Formula & Symmetry & System & Theory & Remark & [E(slab + n O) − E(slab) − (n/2) E(O$_{2}$)]/n without ZPE [eV] \\
\hline
osmium & P6$_{3}$/mmc & free-standing 1.08 nm thick (0001) film, slab of 5 atomic layers, ordered O adlayer (7.7 atoms/nm²) on the top surface & PBEsol on rescaled r2SCAN geometries & not checked against measurements & -2.81 \\
copper & Fm-3m & free-standing 3.1 nm thick (111) film, slab of 15 atomic layers, ordered O adlayer (9 atoms/nm²) on the top surface & r2SCAN & not checked against measurements; magnetic here, unlike the bulk, perhaps spuriously & -1.16 \\
scandium trialuminide & Pm-3m & free-standing 3.07 nm thick (111) film, slab of 13 atomic layers, ordered O adlayer (3.5 atoms/nm²) on the top surface & PBEsol on rescaled r2SCAN geometries & not checked against measurements & -4.64 \\
copper dialuminide & I4/mcm & free-standing 0.8 nm thick (100) film, 8-layer slab, Al-terminated on both sides, outermost Al–Al interlayer spacing 1.09 Å before relaxation, ordered O adlayer on the top surface at 3.5 atoms/nm² & RPBE on rescaled r2SCAN geometries & not checked against measurements; partly reconstructed from the ideal cut & -3.75 \\
nickel monosilicide & Pnma & free-standing 1.11 nm thick (001) film, slab of 16 atomic layers cleaved to leave Si 0.59 Å above the underlying Ni plane on each face, upper face carrying an ordered array of 5.9 O adatoms per nm² & r2SCAN & not checked against measurements & -3.12 \\
TaP & I41md & free-standing 1.14 nm thick (001) film, 8 atomic layers, unlike faces with the top one Ta-terminated, with 9 O atoms/nm² adsorbed in an ordered layer on the top face & r2SCAN & not checked against measurements; for the clean film: magnetic here, unlike the bulk, perhaps spuriously & -4.69 \\